Computed values

At the AM05 level, hexagonal Cu3Nb4 in P6/mmm shows an average DOS within approximately ±0.2 eV of the Fermi level of 0.926 states/eV per atom.
According to HSE06, tetragonal CuIr2Pt in P4/mmm (remark: doubtful) has an average DOS within approximately ±0.2 eV of the Fermi level of 0.672 states/eV per atom and a mean magnitude of the group velocity on the Fermi surface of 5.279 10⁵ m/s.